Q: What does HSE03 give for the (111) surface of cuprite (Cu2O) (4.9 Å thick film)?
A: The calculated band gap is 1.77 eV.
In experiments on bulk Cu2O (Pn-3m), the band gap is 2.1 eV (direct).